{"compound": "Si(100)-(2×1):Br with one Br per dimer Si atom", "system": "one impact of a neutral 5 eV H atom, incident along the normal, aimed at a point 0.1 Å from the highest Si atom, on a line that passes 0.77 Å from Br 2.1 Å above the top and 0.10 Å from Si at the top, slab at 0 K", "method": "r2SCAN+rVV10 on r2SCAN geometries", "remark": "not checked against measurements; a longer run might end differently; one trajectory, not a mean", "lasting energy change (of the relaxed slab holding the H and whatever left it, at rest, over the untouched slab and the free projectile) [eV]": -1.00}
{"compound": "dimerized Si0.5Ge0.5(100) (2×1) with one Cl adsorbed on every dimer atom", "system": "one impact of a neutral 25 eV Ar atom, incident along the normal, aimed at a point 0.1 Å from the highest atom, which is Cl, on a line that passes 0.10 Å from Cl 2.0 Å above the top and 0.75 Å from Ge at the top, slab at 0 K", "method": "PBEsol on r2SCAN geometries", "remark": "not checked against measurements; one trajectory, not a mean", "energy of the relaxed post-impact slab and all outgoing species at rest, relative to the initial slab plus the isolated projectile [eV]": 4.96}